Computed values

| crystal | symmetry | theory | result |
|---|---|---|---|
| SrTa8O14 | Pbam | strained cells' levels (r²SCAN, without spin-orbit coupling) | hole deformation potential Ξ_h 1.3 eV |
| ordered Hf0.5Ti2.5N2 (11-2) surface | C2/m | r2SCAN | surface energy 1.7 J/m^2 |
| Cu2ZnSiTe2S2 | P1 | r2SCAN | bulk elastic modulus 69 GPa |
| Zr3O | R-3c | Meep, on r²SCAN | dense-line contrast of the mask 93.0 %; mask-induced best-focus difference between two pitches 10.9 nm |
| CsHoTe2 | P63/mmc | Boltzmann equation in r²SCAN+rVV10 | relative coherence contribution to the lattice thermal conductivity at 300 K (BTE, r2SCAN) 4.00 %; lattice thermal conductivity anisotropy κ_max/κ_min at 300 K (dispersion-corrected r2SCAN) 1.46; vdW-corrected r2SCAN phonon thermal conductivity κ_ph in the direction of poorest heat conduction at 300 K 1.56 W/m-K; mode-averaged phonon linewidth normalized by frequency at 300 K in r2SCAN with van der Waals corrections 1.4 %; direction-averaged lattice contribution to the thermal conductivity at 300 K from Boltzmann transport theory at the r2SCAN level 2.04 W/m-K |
| NaPtGaO4 | Imma | r2SCAN | volume per atom 11 Å³ per atom |
| PtSi2 | Pnnm | the Boltzmann equation for a metal (on r²SCAN's electron-phonon coupling, with PBEsol's spin-orbit correction) | conduction-electron mean free path at 300 K calculated with r2SCAN plus any correction for spin-orbit interaction 7.7 nm; resistivity due to electron-phonon scattering at 300 K 29.40 μΩ·cm; line resistivity at 8 nm linewidth and 300 K (square cross-section, r2SCAN with any spin-orbit coupling correction) 29.1 μΩ·cm; Drude momentum relaxation time of electrons at 300 K in r2SCAN, with any spin-orbit coupling correction included 11.6 fs; resistivity anisotropy ρ_max/ρ_min (r2SCAN, with any spin-orbit correction) 2.90; phonon-limited resistivity at 300 K along the most conductive direction (r2SCAN, with any spin-orbit correction) 18.01 μΩ·cm |
| Sc3Ti2N4 (101) surface | C2/m | r2SCAN | surface energy 1.7 J/m^2 |
| CuAu-ordered In0.5Al0.5As | - | AMSET without the carriers' screening of phonons (r²SCAN's bands fitted to HSE06's, with spin-orbit coupling) | thermoelectric power from AMSET for 10¹⁹ electrons/cm³ at 900 K -188 μV/K; intrinsic electron–polar-phonon scattering rate at 900 K 37.1 per ps; POP share of the total electron scattering rate at 900 K (pure crystal) 93 %; electrical conductivity σ calculated with AMSET for 10¹⁹ cm⁻³ electron doping at 900 K 355 S/cm |
| layered hexagonal MgMoN2 | - | r²SCAN+rVV10 | bulk elastic modulus 269 GPa |
| In8S | I4/mmm | r2SCAN | volume per atom 26 Å³ per atom |
| Ta6Nb5 (010) surface | C2/m | r²SCAN+rVV10 | work function Φ 4.8 eV |